Simulation summary

When a vacancy of Hf in monoclinic HfO2 in P21/c (net spin 1 μB at charge +1 and 0 μB at charge 0) is calculated with DD-r2SCAN (remark: the same atoms are lower as another defect), the E(1+/0) - E_VBM is 1.23 eV and the E_CBM - E(1+/0) is 5.35 eV.
We ran r2SCAN with HSE06 band edges on a Zn interstitial (Zn_i) in cubic scandium oxide in Ia-3, #206 (remark: a lower state may be missing; the host's gap may be too narrow) and found that its E(2+/0) - E_VBM is 4.38 eV, its E_CBM - E(2+/0) is 1.31 eV, its E(0/2−) - E_VBM is 5.18 eV and its E_CBM - E(0/2−) is 0.51 eV.